{"formula": "Ir2Ga3", "sg": "P-4c2", "xc": "r2SCAN", "D_calc [g cm⁻³]": 12.70, "E_hull (compound itself excluded from the hull) [meV/atom]": 85, "cohesive energy [eV atom⁻¹]": 4.97, "density of states at the Fermi level [per eV per atom]": 0.46}
{"formula": "Cu4ZnTa3O12", "sg": "R3", "case": "temperature: 300", "xc": "Boltzmann equation in r2SCAN+U", "mean phonon Γ/ω (r2SCAN+U, 300 K) [%]": 3.1, "off-diagonal share of the phonon thermal conductivity at 300 K in an r2SCAN+U BTE calculation [%]": 26.36}
{"formula": "Cu2Ta4O11", "sg": "C2/c", "xc": "r2SCAN+U", "lattice thermal conductivity along the a axis at 300 K from the Boltzmann transport equation with r2SCAN+U [W/mK]": 1.23, "b-axis lattice thermal conductivity κ_l at T = 300 K from Boltzmann transport theory at the r²SCAN+U level [W/mK]": 1.28, "lattice thermal conductivity along the c axis at 300 K (BTE, r2SCAN+U) [W/mK]": 1.97, "largest eigenvalue of κ_lat (r2SCAN+U, phonon BTE, T = 300 K) [W/mK]": 2.02, "thermal-conductivity-weighted median phonon mean free path Λ_50 at 300 K (Boltzmann transport, r2SCAN with Hubbard U) [nm]": 2.2, "orientation-averaged κ_ph at 300 K with all elements monoisotopic (Boltzmann transport, r2SCAN with a Hubbard U correction) [W/mK]": 1.51}
{"formula": "chalcopyrite-type BeSiP2(110) slab", "xc": "r2SCAN+rVV10", "surface energy [J/m2]": 1.36}
{"formula": "Cu2Ge3As2Te2", "sg": "Cmc21", "xc": "r2SCAN+rVV10", "G [GPa]": 33, "Young's modulus (Y) [GPa]": 86}
{"formula": "Al4Si3O12(20-1) slab", "sg": "C2/m", "xc": "r2SCAN", "surface energy [J/m2]": 0.80}
{"formula": "Li8(NO3)6(O2)", "sg": "C2/c", "xc": "r2SCAN+rVV10", "average volume per atom [A^3/atom]": 9.2}
{"formula": "PtSiS", "sg": "Pca21", "xc": "HSE06", "calculated electronic band gap [eV]": 1.88}
{"formula": "Ta10Ga5GeC2", "sg": "Pmma", "xc": "r2SCAN", "G [GPa]": 129, "Young's modulus (Y) [GPa]": 321}
{"formula": "Cs4OF2", "sg": "Cmmm", "xc": "r2SCAN+rVV10", "minimum optical phonon frequency at q = 0 [cm-1]": 40, "highest Γ-point phonon frequency including LO–TO splitting [cm-1]": 314}
{"formula": "xenotime-type LuPO4", "xc": "r2SCAN", "D_calc [g cm⁻³]": 6.49, "E_hull (compound itself excluded from the hull) [meV/atom]": -180, "cohesive energy [eV atom⁻¹]": 6.41, "experiment": "density 6.5 g/cm³ (single crystal, Ce-activated)"}
{"formula": "uzonite (As4S5)", "case": "(001)-oriented surface", "xc": "r2SCAN+rVV10", "surface energy [J/m2]": 0.19}
{"formula": "GaSiCN", "sg": "P3m1", "case": "(11-20) surface", "xc": "r2SCAN", "ionization potential [eV]": 5.50}
{"formula": "Te4S", "sg": "P3221", "xc": "r2SCAN+rVV10", "G [GPa]": 13, "Young's modulus (Y) [GPa]": 34}
{"formula": "TiMo2C2(10-12) slab", "sg": "P-3m1", "xc": "PBEsol", "surface energy [J/m2]": 2.54}
{"formula": "CsGeSb", "sg": "Pnma", "xc": "r2SCAN", "calculated electronic band gap [eV]": 1.93}
{"formula": "Ni(NO3)2", "sg": "P21/c", "case": "temperature: 300", "xc": "HSE06", "remark": "without scattering by spins", "largest principal value of the lattice thermal conductivity tensor at 300 K (HSE06, phonon BTE) [W/mK]": 2.87, "isotopically pure mean κ_L at 300 K (HSE06, BTE) [W/mK]": 2.18, "lattice contribution to the a-axis thermal conductivity at 300 K (HSE06 + BTE) [W/mK]": 2.62, "b-axis lattice thermal conductivity at 300 K (HSE06, phonon BTE) [W/mK]": 1.33, "κ_L,c (300 K, BTE, HSE06) [W/mK]": 2.60}
{"formula": "Ba6Y2CoTa3O18", "sg": "R-3", "xc": "HSE06", "calculated electronic band gap [eV]": 4.65}
{"formula": "Mg2HgCdS4", "sg": "P-42m", "xc": "r2SCAN", "formation enthalpy [eV atom⁻¹]": -1.08}
{"formula": "MgSb2Se2S2", "sg": "Pnma", "xc": "r2SCAN", "G [GPa]": 13, "Young's modulus (Y) [GPa]": 33}
{"formula": "LiW2O4IBr4", "sg": "P-1", "xc": "r2SCAN+rVV10", "average volume per atom [A^3/atom]": 22.8}
{"formula": "TmGaF6", "sg": "Fm-3m", "xc": "HSE06 with spin-orbit coupling where it matters, at 300 K", "remark": "without spin-orbit coupling", "n-type DOS effective mass m_d* at the HSE06 level [mₑ]": 0.57}
{"formula": "Fe2GeS4", "sg": "I-4", "xc": "r2SCAN", "G [GPa]": 27, "Young's modulus (Y) [GPa]": 69}
{"formula": "ZrN", "sg": "P63/mmc", "xc": "r2SCAN+rVV10", "calculated electronic band gap [eV]": 0.00, "experiment": "ZrN (NaCl type, Fm-3m): band gap 0 eV (a metal, no gap)"}